First-principles data

B3LYP-D4/C-PCM predicts that the second intermediate in the aqueous cleavage of the B-N bond of B(NH2)(OH)-NHB(NH2)2 (a cluster model of boron nitride) by H3PO4 (3 further explicit waters, etchant at 1 mol/L, associative path; at this point: adduct) has an internuclear distance of the scissile B–N bond to the leaving group of 1.613 Å.
B3LYP-D4/C-PCM gives the fifth transition state in the aqueous cleavage of the B-N bond of B(NH2)2-NHB(NH2)2 (a cluster model of boron nitride) by water (helped by H3PO4) (3 further explicit waters, etchant at 1 mol/L, associative path; at this point: B-N breaks) an internuclear distance of the scissile B–N bond to the leaving group of 2.289 Å and an imaginary frequency magnitude of 192 cm⁻¹.